Within r²SCAN-D4//ωB97X-D3(BJ), the gas-phase dissociative electron attachment e⁻ + WCp(CO)2(NO) → WCp(CO)(NO)⁻ + CO (remark: not checked against measurements) is found to have a thermochemical reaction threshold ΔE(0 K) of 1.29 eV.